{"compound": "a-SiO2 (4.1 OH/nm²)", "system": "band of the Si-O stretch of OH bonded to Si (the lower in wavenumber of 2 such; 2 modes per cell) at the reacting site after the step O-H* + SiMe3(OEt) → O-SiMe2(OEt)* + CH4, 1.5 nm² cell", "method": "r2SCAN+rVV10", "remark": "not checked against measurements; one small patch, and a learned potential made the glass; the product may have lower forms", "I_IR per cell (E ⊥ surface) [km/mol]": 36}